According to one-shot HSE06 on r²SCAN+rVV10 orbitals and geometries, an antipolar o-Hf<sub>0.5</sub>Zr<sub>0.5</sub>O<sub>2</sub> (011) film (Pbca, freestanding, 12 cation layers thick) (Miller indices referred to a 10.0 × 5.2 × 5.1 Å cell, alternating Hf and Zr planes, clean surface) (remark: not checked against measurements; the k-mesh can miss a band edge) has a bulk-based electron affinity of the surface with the higher vacuum level of 1.98 eV and an electron affinity E<sub>vac</sub> − E<sub>C</sub> (bulk E<sub>C</sub>, lower of the two faces' vacuum levels) of 1.86 eV.
At the B3LYP-D4/C-PCM with no outer waters level, [Ge(C<sub>6</sub>H<sub>5</sub>O<sub>3</sub>)(OH)<sub>5</sub>]²⁻(aq) (octahedral, singlet, ligand bound by 1 phenolic O; ligand, in any protonation state: maltolate) shows a d(O–H) of the most positively charged hydrogen of 0.967 Å, a ZPE correction of 441.6 kJ mol⁻¹ and a number of atoms directly bonded to the germanium atom of 6.
At the r²SCAN+rVV10 level, an antiparallel bilayer of Bi2Te3 sliding from AbCaB CbAcB to AbCaB AcBaC stacking (stacking listed bottom to top, anions in uppercase) (remark: this method missed its lab check) shows a width of a shear stacking boundary according to the Frenkel-Kontorova model of 3.55 nm.
According to rev-vdW-DF2, atomic Cl adsorbed on Ni-terminated δ-Ni<sub>2</sub>Si(100) (axes b < a < c) precovered with 7.6 O per nm² (surface cell area 1.05 nm²) (remark: the surface itself rearranges; the layer has a lower arrangement that the search missed; may include a further rebuilding of the surface) has a shortest interfacial Cl–Si bond, adsorbate Cl to surface Si of 2.16 Å and a shortest interfacial Cl–Ni bond, adsorbate Cl to surface Ni of 2.29 Å.
At the ωB97X-D3(BJ) level, the transition state for the gas-phase protolysis reaction TiF<sub>4</sub> + PH<sub>3</sub> → Ti(PH<sub>2</sub>)F<sub>3</sub> + HF (on the S = 0 spin surface) shows a length of the breaking Ti–F bond of 2.04 Å, a Mayer bond order of the breaking Ti–F bond of 0.46, a length of the breaking H–P bond of 1.70 Å, a Mayer bond order of the breaking H–P bond of 0.42, a length of the forming Ti–P bond of 2.66 Å and a Mayer's bond order for the nascent titanium-phosphorus bond of 0.74.
At the r²SCAN+rVV10 level, one NO molecule in Si<sub>22</sub>C<sub>22</sub>O<sub>33</sub>H<sub>66</sub> model of organosilicate glass (SiCOH) with a methyl-to-silicon ratio of 1 (saddle point at a single cell's diffusion bottleneck, whose center is 1.61 Å from the closest atom of the guest-free glass, closest contact d(O–H) = 2.47 Å) (remark: the glass is a bond-switching model; the search can miss sites where the gas takes an electron or reacts; what the saddle joins is unconfirmed; a lower path may be missing; the top is approximate, as no saddle converged) shows a net Bader charge on the molecule of -0.03 e, a molecular spin population as a fraction of that of the isolated molecule of 0.97, a guest molecule bond length of 1.166 Å, a maximum host-atom displacement of 1.40 Å and a strain energy of the glass network of 0.27 eV.
According to HISS, Mg on Si's site next to interstitial C in 4H-SiC (space group P63mc) (on the quasi-cubic site of Si, net spin 0 μB at charge 0 and 1 μB at charge -1) (remark: such barriers missed their lab check, and real ones can be far lower) has an E<sub>b</sub>,p (classical, CC diagram, q = -1 before capture) of 1.76 eV and a Marcus-theory energy barrier to hole capture, initial charge -1 of 0.55 eV.
At the r²SCAN+rVV10 level, a C atom (in a molecule with no bond to the surface; bonded to 2 H, N and C; one of 2 alike) of intact adsorbed SiH3(NEt2) on α-cristobalite SiO2(101) with 4.9 single silanols per nm² (coverage 0.61 per nm²) shows a r(C-H) of 1.09 Å, a r(C-N) of 1.48 Å, a carbon–carbon bond length of 1.52 Å and a z − z(top heavy atom of the adsorbate-free surface) of 1.2 Å.
According to PBEsol on r²SCAN geometries, Zn incorporated on the N sublattice in tetragonal Ta<sub>4</sub>N<sub>5</sub> (space group I4/m, No. 87) (energetically preferred site among the inequivalent ones) (remark: not checked against measurements) has a dissolution energy of Zn with bulk Zn and N<sub>2</sub> as reference states of 4.02 eV.
According to HSE06 on r²SCAN geometries, an O atom (of a hydroxyl; neighbours Ga at 1.89 Å (which has 4 O), Zn at 2.03 Å (4 O); H at 0.999 Å; 1.0 Å from the defect) at interstitial H (charge +1; as a hydroxyl; nearest metals Ga at 2.4 Å, Zn at 2.4 Å, Zn at 2.5 Å, Zn at 2.9 Å and Zn at 3.0 Å) in a-Ga-Zn-O (cation ratio Ga:Zn = 1:2) (remark: such values missed their lab check; a learned potential made the glass; includes a lasting rearrangement of the glass) has a ¹⁷O C_Q of 6.76 MHz and a quadrupolar asymmetry parameter η<sub>Q</sub> of 0.45.
At the HSE06 ΔSCF on r²SCAN+rVV10 geometries level, a surface Ga atom (bonded to 5 O; 1.7 Å below the adsorbate-free surface's top heavy atom) beside reacted ZnEt2 (split into C2H5Zn (on Ga and O) and C2H5 (on Ga)) on beta-Ga<sub>2</sub>O<sub>3</sub> (010) (clean surface) (adsorbed at a surface density of 0.73 × 10¹⁴ per cm²) (remark: its lab check passed, but had no case like this; the surface is metastable, as it has a lower form; other products may be lower) shows a XPS chemical shift of Ga 2p3/2 from the substrate component of 0.45 eV.
At the LC-ωPBE-D3(BJ)/SMD//B3LYP-D4 level, the aqueous cleavage of the Si-N bond of Si(NHSiH3)F2-NHSiH3 (a cluster model of silicon nitride) by F⁻ with NH4⁺ (3 further explicit waters, etchant at 1 mol/L, its parts already together, an alternative to the lowest path found, associative path) (remark: this method missed its lab check; ωB97M-V's Si-N barriers are far below those from measured etch rates) shows an activation free energy at 25 °C (largest rise from the reactants or any earlier minimum) of 54.0 kJ mol⁻¹.
According to ωB97M-V//ωB97X-D3(BJ), the gas-phase ion-pair formation e⁻ + CoFCl(tmeda) → CoFCl⁻ + tmeda⁺ + e⁻ (tmeda: tetramethylethylenediamine) (remark: not checked against measurements) has a thermochemical reaction threshold ΔE(0 K) of 7.20 eV.
At the HSE06 on r²SCAN geometries level, Ge:V (Fd-3m, 3.12 at.% substitutional, N_V = 1.4×10²¹ cm⁻³) (neutral dopants in a periodic supercell, undoped r2SCAN lattice parameters, without SOC, CBM taken at L) (remark: not checked against measurements) shows a mean position of the majority-spin V d level within the valence band, referenced to E<sub>v</sub> of -1.03 eV, a bottom of the majority-spin V d level in the valence band (above the valence band edge) of -1.03 eV, an upper edge of the majority-spin V d band in the valence band, relative to the VBM of -1.03 eV, a filling of the majority-spin V d level in the valence band of 100 % and a share on V of the majority-spin V d level in the valence band of 31 %.
According to r²SCAN-D4//ωB97X-D3(BJ), the exchange reaction SiH(OCH<sub>3</sub>)<sub>3</sub>(g) + SiH<sub>4</sub>(g) → SiH<sub>2</sub>(OCH<sub>3</sub>)<sub>2</sub>(g) + SiH<sub>3</sub>OCH<sub>3</sub>(g) (remark: not checked against measurements) has a ΔH<sub>rxn</sub> at 298 K of 37.9 kJ mol⁻¹.
At the PBEsol on r²SCAN geometries level, the recoil ejection of Hf(NH3) from the surface of aminated monoclinic HfO2(001), with 3.8 bridging NH2 and 3.8 bridging OH per nm², then modified (added HF: 0.9 per nm²) (outward normal recoil of the whole Hf(NH<sub>3</sub>) group, 5 Hf-O and 1 Hf-F bonds to the surface, Hf 2.72 Å below the highest atom, 1.06 nm² cell at 0 K) (remark: not checked against measurements) shows a frozen-geometry removal energy E<sub>rem</sub> of neutral Hf(NH<sub>3</sub>) of 24.67 eV.
According to DFT (r2SCAN), an O atom (bonded to 4 In; 2.62 Å from the defect) at an O vacancy (charge +2; the missing O was bonded to 2 In and 2 Zn; nearest metals In at 2.4 Å, In at 2.4 Å, Zn at 2.5 Å, Zn at 2.5 Å and Zn at 2.8 Å) in a-In-Zn-O (cation ratio In:Zn = 1:2) (remark: not checked against measurements; a learned potential made the glass; includes a lasting rearrangement of the glass; without the cell's charged background, about 0.2 eV higher per unit of positive charge; with the core hole its sign may differ) has an O 1s binding energy shift in the initial-state approximation, relative to the O mean in the pristine film of 0.42 eV and an initial-state O 1s core-level binding energy shift relative to the same atom in the defect-free structure of 0.35 eV.
According to r²SCAN+rVV10, zinc blende Al0.75Sc0.25N with Be on 8.33% of the cation sites and O on 8.33% of the anion sites (stress-free, one quasi-random Al32Sc12Be4N44O4 cell) has an ECN of N of 3.8, a mean bond length of nitrogen atoms of 1.913 Å, an ECN of O of 2.9 and a mean bond length of oxygen atoms of 1.857 Å.
According to RPBE//rev-vdW-DF2, the elementary step MoOCl<sub>4</sub>* → MoOCl<sub>3</sub>* + Cl* on Al-covered Mo(321) with 5.4 preadsorbed Al atoms per nm² (surface cell area 1.11 nm²) (remark: the top lies below the separated reactants or products) has a transition-state energy referenced to the vapor-phase reactant of -2.90 eV and a transition-state energy relative to that on the clean surface, both referenced to the gas phase of 1.70 eV.
At the RPBE at r²SCAN's lattice level, C incorporated on the As sublattice complexed with Si incorporated on the Ga sublattice in GaAs (charge 0, C3v symmetry, local vibrational mode: the 3rd highest of 4, 2-fold degenerate) shows a harmonic vibrational frequency (64-site supercell, single k-point) of 349 cm^-1.
According to ωB97X-D3(BJ), the gas-phase abstraction Ni(Me-amd)2 + H → Ni(CH3NC(CH3)NCH2)(Me-amd) + H2 (Me-amd: N,N'-dimethylacetamidinate) (remark: spin-contaminated) has a S(products) − S(reactants) at 298 K and 1 bar of 30.8 J/(mol K) and a ZPE contribution to the enthalpy of reaction of -7.8 kJ mol⁻¹.
According to DFT (r2SCAN), an O atom (bonded to 3 In and 1 Zn; 2.37 Å from the defect) at an O vacancy with one H 4.6 Å away (charge -1; as H on metal; the missing O was bonded to 3 In and 1 Zn; the metals nearest to the vacant site are In at 1.7 Å, In at 2.3 Å, In at 2.5 Å, In at 2.5 Å and Zn at 3.5 Å) in a-In-Zn-O (cation ratio In:Zn = 1:1) (remark: not checked against measurements; a learned potential made the glass; it may ionize in a larger cell; metals trap two of the electrons, and in HSE06 such forms are almost never as stable as charge +1; without the cell's charged background, about 0.2 eV higher per unit of positive charge; with the core hole its sign may differ) has an O 1s binding energy shift in the initial-state approximation, relative to the O mean in the pristine film of -0.08 eV and an initial-state O 1s core-level binding energy shift relative to the same atom in the defect-free structure of -0.01 eV.
At the DD-r²SCAN level, Te incorporated on the O sublattice in ZnO (overall spin moment 0 μB when the defect charge is +2, 1 μB when it is +1) (remark: a lower electronic state was found; one vibration describes it poorly; such values missed their lab check) shows a HR factor, q = +2, starting at the q = +1 geometry of 37, an effective phonon frequency ħΩ for charge state +2 in the +2/+1 configuration coordinate diagram of 36 meV, a HR factor, q = +1, starting at the q = +2 geometry of 64 and an effective phonon frequency ħΩ for charge state +1 in the +2/+1 configuration coordinate diagram of 30 meV.
According to DFT (r2SCAN), In<sub>2</sub>O<sub>3</sub> (cubic, Ia-3) with a substitutional Re content of 9.5×10²⁰/cm³ (3.12% of In lattice sites) (neutral dopants periodically arranged on sites of symmetry -3 with 6-fold oxygen coordination, undoped lattice constants from r2SCAN, SOC omitted) (remark: the same calculation in HSE06 missed its lab check) has a rigid-band blue shift of the absorption edge of the undoped host at the same electron density of 1.221 eV, a Drude effective mass of the dopant-free host with as many conduction electrons, modelled with rigid bands of 0.389 m_0 and an unscreened ħω_p (undoped host, rigid bands, same electron concentration) of 1.84 eV.